DFT results

HfNb3C4 [Pm-3m]
functional: hybrid DFT (HSE06)
V/N: 11 Å³/atom

tetragonal SrZrRh2 [P4/mmm]
functional: DFT (r2SCAN)
remark: without LO-TO splitting
highest Γ-point phonon frequency: 206 cm⁻¹

rhombohedral ZrMoTiTe6 [R3]
functional: rVV10
Poisson's ratio (Hill): 0.259

K2PtSeS [C2/c]
functional: rev-vdW-DF2
remark: doubtful
direction-averaged hole mass mh (harmonic mean): 1.570 mₑ

trigonal Cd3Ga2 [P-3m1]
functional: DFT (PBEsol)
ρ_calc: 7.271 g/cm^3
average nearest-neighbor distance: 2.832 Å
lattice parameter a: 4.508 Å
c-axis lattice parameter: 6.184 Å
average Cd-site bond length (first coordination sphere): 3.059 Å

tetragonal Y2CuSn [P4/mmm], cell parameters taken from Y2AgSn
functional: DFT (PBEsol)
product of resistivity and electron mean free path in the ab plane: 14.38 10⁻¹⁶ Ω m²
ρ0λ along c: 18.47 10⁻¹⁶ Ω m²

tetragonal Li2CdSiSe4 [I-4]
functional: hybrid DFT (HSE06)
calculated electronic band gap: 3.4 eV

tetragonal Cs5AuO2S [P4/mmm]
functional: DFT (PBEsol)
K0: 23 GPa

cubic NdIr2 [Fd-3m]
functional: AM05+U
net magnetic moment μ: 1.1 μB/atom
experiment: saturation moment per atom 0.533 μB (MgCu2 type, 0 K)

monoclinic La3NOSe2 [C2/m]
functional: SevenNet-0 (machine-learned potential)
Hill-averaged shear modulus GH: 22.45 GPa
modulus of elasticity (Hill average): 56.78 GPa
maximum zone-centre vibrational frequency of the computational cell: 463.8 cm⁻¹
Poisson's ratio (Hill): 0.265
longitudinal wave velocity of the polycrystalline aggregate: 3.434 km/s
aggregate shear-wave velocity VS: 1.943 km/s

monoclinic Mg2Zn3CdSe2Te4 [C2]
functional: hybrid DFT (HSE06)
calculated electronic band gap: 2.1 eV

Mg4Cl3FAt4 [I-42m]
functional: r2SCAN+D3(BJ)
enthalpy of formation: -1.6 eV per atom